Calculated properties

compound; case; method; remark; C_Q(⁶⁷Zn) [MHz]; quadrupolar asymmetry parameter ηQ
non-crystalline In-Zn oxide of metal composition In:Zn = 5:1; "Zn atom (neighbours O at 1.89, 1.98 and 2.02 Å; H at 1.69 Å; nearest metal In at 2.88 Å; 1.69 Å from the defect) at interstitial H (charge -1; as H on metal; nearest metals Zn at 1.7 Å, In at 2.0 Å, Zn at 2.5 Å, Zn at 3.2 Å and In at 3.3 Å)"; LAK on r2SCAN geometries; "such values missed their lab check; a learned potential made the glass; usually not the lowest form at this charge"; 14.8; 0.82